{"formula": "triclinic VNa2IO7", "sg": "P-1, triclinic", "xc": "r²SCAN+U", "modulus of elasticity in shear [GPa]": 23, "modulus of elasticity [GPa]": 58}
{"formula": "hexagonal GaInTe2", "sg": "P63mc, hexagonal", "xc": "DD-r²SCANH with spin-orbit coupling", "theoretical VBM–CBM gap [eV]": 1.18}